DFT results

*MoO2I2 → *MoO2I + *I on Mo3Si(110) (Si-terminated) by RPBE//rev-vdW-DF2 (remark: this method puts whole depositions too far uphill) => Δ_rE for separately adsorbed species -0.23 eV
Cu, diffusion of Cu-site Ni via Cu vacancies, path: the lowest for long-range travel by PBEsol (remark: a rival form or path lies close; this method missed its lab check) => migration energy E_m at ΔV/V_0 = -1.5% (hydrostatic) 1.162 eV, migration energy E_m at ΔV/V_0 = +1.5% (hydrostatic) 1.112 eV, activation energy for migration in the most favorable orientation, (111) biaxial strain of -2% 1.176 eV, activation energy for migration in the most favorable orientation, (111) biaxial strain of +2% 1.069 eV, activation energy for migration in the most favorable orientation, uniaxially stressed along [100] to -1% strain 1.105 eV, activation energy for migration in the most favorable orientation, uniaxially stressed along [100] to +1% strain 1.071 eV